First-principles data

Crystal, Space group, Case, Theory, Result, lab value
Mg4Ru2O9, P-3c1, -, r²SCAN, K0 163 GPa, -
FrAcPo2, R-3m, -, r²SCAN+rVV10, ρ 7.32 g/cm³; decomposition energy (negative if stable) -96 meV/atom, -
Ti3CuC2 MAX phase, -, -, r²SCAN, K0 164 GPa, -
Bi2PdHfSe6, P21/c, -, r²SCAN+rVV10, calculated Eg 0.11 eV, -
K3BSe3, P2_1/m, -, r²SCAN+rVV10, total magnetic moment per atom 0.00 μB/atom, -
YAl3S6, I41/amd, -, r²SCAN+rVV10, total magnetic moment per atom 0.00 μB/atom, -
Ga5BiP4, Pm, -, r²SCAN+rVV10, ρ 5.17 g/cm³; decomposition energy (negative if stable) 40 meV/atom; cohesive energy Ec 3.56 eV/atom; DOS(EF) 0.06 per eV per atom, -
Gd2GeO5, P2_1/c, -, r²SCAN, ρ 7.10 g/cm³; decomposition energy (negative if stable) -5 meV/atom; cohesive energy Ec 6.36 eV/atom, density 7.07 g/cm³
BiRuO5, C2/c, -, r²SCAN+rVV10, volume 12.9 A^3/atom, -
Si3As5, R-3m, without spin polarization, r²SCAN+rVV10, volume 22.8 A^3/atom, -
VPdAu, Imm2, -, r²SCAN, K0 154 GPa, -
YAl(BO3)2, P6_3/m, -, r²SCAN, total magnetic moment per atom 0.00 μB/atom, -
NbSn, P6_3/mmc, -, r²SCAN, volume 23.1 A^3/atom, -
LaFe4Si2, I4/mcm, -, r²SCAN, total magnetic moment per atom 1.36 μB/atom, -
RuIr11, P-1, -, r²SCAN, ΔHf -0.02 eV/atom, -
Ti3CrCo4Si4, Pm, -, GGA-PBEsol, largest site-resolved magnetic moment 1.41 μB; μ_0M_s 0.09 T; abs((N_↑ − N_↓)/(N_↑ + N_↓)) at EF 28 %; min(E_non-FM) − EFM 6 meV per magnetic atom, -